{"formula": "tetragonal ordered RbLiSe0.5Te0.5", "sg": "P4mm, no. 99", "xc": "PET-OMat-S (machine-learned potential)", "average volume per atom [Å³/atom]": 30}
{"formula": "tetragonal MgMnPd6 intermetallic", "sg": "I4mm, no. 107", "xc": "PET-OMat-S (machine-learned potential)", "Hill-averaged shear modulus GH [GPa]": 43.44, "E_Hill [GPa]": 117.3, "elastic stiffness constant C11 [GPa]": 159.3, "elastic stiffness constant C12 [GPa]": 112.4, "elastic stiffness constant C13 [GPa]": 118.6, "elastic stiffness constant C33 [GPa]": 156.9}
{"formula": "tetragonal strontium hydride iodide", "sg": "P4/nmm, no. 129", "xc": "HSE06+D3", "calculated energy gap [eV]": 4.3}
{"formula": "BaBiBO4", "sg": "C2/m", "case": "neutral Bi vacancy, 42-atom cell", "xc": "optB88-vdW", "calculated largest eigenvalue gap in the neighborhood of the Fermi level [eV]": 1.901, "calculated energy separation between the highest filled and lowest empty states [eV]": 0.396}
{"formula": "tetragonal La3Ag2Zn intermetallic", "sg": "P4/mmm, no. 123", "case": "(110) facet, 5.3 Å film", "xc": "DFT (r2SCAN)", "E_vac − EF [eV]": 2.7}
{"formula": "monoclinic Zn3S2Se", "sg": "Pm, no. 6", "case": "V_S^{0} (site 1 of 4), 24-atom cell, from the pure elements", "xc": "DFT-PBEsol", "energy of formation [eV]": 3.8}
{"formula": "monoclinic ordered HfPtS1.5Se2.5", "sg": "Cm, no. 8", "case": "two-dimensional structure, 1 layer", "xc": "optB88-vdW", "calculated minimum direct band gap [eV]": 0.826}
{"formula": "orthorhombic BaCu2Ga5 intermetallic", "sg": "Immm, no. 71", "case": "Ni_Cu, 1 in 8", "xc": "DFT (r2SCAN)", "electronic density of states near the Fermi level (within about 0.4 eV) [states/eV per atom]": 0.308}
{"formula": "(100) tetragonal Y2NBi surface", "sg": "P4/nmm, no. 129", "case": "4.5 Å film", "xc": "HSEsol", "calculated minimum direct band gap [eV]": 1.255}
{"formula": "tetragonal strontium silver bismuth antimonide (Sr2Ag4BiSb3)", "sg": "P-4m2, no. 115", "case": "Ge_Sb (4-fold site), 1 in 12", "xc": "DFT-PBEsol", "remark": "doubtful", "substitution energy E_sub [eV]": 0.2}
{"formula": "(100) stannite Cu2HgGeS4 surface", "sg": "I-42m, no. 121", "case": "5.5 Å film", "xc": "HSE12", "electron affinity [eV]": 4.5}
{"formula": "monoclinic GeSeTe", "sg": "C2, no. 5", "case": "Te_Se^{0}, 36-atom cell", "xc": "GLLB-SC", "calculated largest eigenvalue gap in the neighborhood of the Fermi level [eV]": 0.648, "calculated energy separation between the highest filled and lowest empty states [eV]": 0.648}